We ran SCAN on LaTiAl₂O₆ (P4/mmm, no. 123) (remark: doubtful: it includes the strain energy of another functional's geometry) and found that its formation energy is -3.18 eV atom⁻¹. We ran r2SCAN+rVV10 on C10H8I2N2Ni (C2/c) and found that its average distance from the Ni site to its 2 nearest neighbors is 1.929 Å.